Calculations on zirconium boride (ZrB₂) in P6/mmm (AlB₂ structure, under uniaxial tensile stress along [0001]) with r2SCAN meta-GGA yield a distance between the Zr-B neighbours that the load stretches most (at 12.5% tensile strain) of 2.686 Å, a distance between the Zr-B neighbours that the load stretches most (at 15% tensile strain) of 2.715 Å, a distance between the Zr-B neighbours that the load stretches most (at 17.5% tensile strain) of 2.746 Å, a distance between the Zr-B neighbours that the load stretches most (at 20% tensile strain) of 2.777 Å, a distance between the Zr-B neighbours that the load stretches most (at 22.5% tensile strain) of 2.809 Å and a distance between the Zr-B neighbours that the load stretches most (at 25% tensile strain) of 2.842 Å.